the reaction Ru(acac)3* → Ru(acac)2* + acac* on Al-terminated RuAl(100) precovered with 14.9 Al per nm² (1.61 nm² cell, acac: acetylacetonate) was studied in harmonic transition-state theory on rev-vdW-DF2 (remark: this method missed its lab check on clean surfaces' barriers; the layer is metastable; may be too fast, as any rise to the separated fragments isn't counted), where its log10 of the forward rate constant in s⁻¹ (200 °C) equals 9.7, its log10 of the forward rate constant in s⁻¹ (300 °C) equals 10.3, its log10 of the forward rate constant in s⁻¹ (400 °C) equals 10.8 and its log10 of the reaction probability per collision from the gas (300 °C) equals 0.0.
A C atom (bonded to O and Ni, and to Ni of the surface; one of 2 alike) of intact adsorbed Ni(CO)4 on clean NiSi(010) (Pnma setting, b the shortest axis) (coverage 0.89 × 10¹⁴ cm⁻²) was studied in r2SCAN ΔSCF on r2SCAN+rVV10 geometries (remark: not checked against measurements; the thin slab distorts; the surface is metastable, as it has a lower form; partly dissociated, with a bond stretched by over 18%; at best metastable, as a reacted form is lower), where its core-level C 1s binding-energy shift (relative to C bonded to O and Ni in gaseous Ni(CO)4, after adding the adsorbate-free surface's work function) equals -3.26 eV, its initial-state part of the C 1s shift (relative to C bonded to O and Ni in gaseous Ni(CO)4, after adding the adsorbate-free surface's work function) equals 0.01 eV and its final-state (screening) part of the C 1s shift (relative to C bonded to O and Ni in gaseous Ni(CO)4, after adding the adsorbate-free surface's work function) equals -3.27 eV.
a vacancy on the Si site with added H near the Si4O5N2/Si(001) interface (at a depth of 1.0 Å in the Si from interface 1) was studied in HISS (remark: one site in one model; the passivant doesn't stay bonded at the defect; the defect moves or rebonds away from this site; not checked against measurements), where its binding energy (positive if bound) relative to a free H atom (charge +1 before and after) equals 3.67 eV, its binding energy (positive if bound) relative to a free H atom (Fermi level at the VBM of Si) equals 3.67 eV and its binding energy (positive if bound) relative to a free H atom (Fermi level at mid-gap of Si) equals 3.66 eV.
a silicon monovacancy near the interface of SiO2 with the (111) face of silicon (site with 4 bonded Si neighbours, 4.7 Å into Si from interface 2) was studied in hybrid DFT (HSE06) (remark: one site in one model; one charge is only metastable; a nearby site is lower; a lower state of another sort isn't counted; includes a wider rearrangement of the stack; its rebonding leaves an atom further out short of a bond; not converged with the cell's size; this method missed its lab check), where its transition level above valence band of Si (+2/+1) equals -0.21 eV, its transition level below conduction band of Si (+2/+1) equals 1.34 eV, its transition level above valence band of amorphous SiO2 (+2/+1) equals 3.43 eV and its transition level below conduction band of amorphous SiO2 (+2/+1) equals 4.04 eV.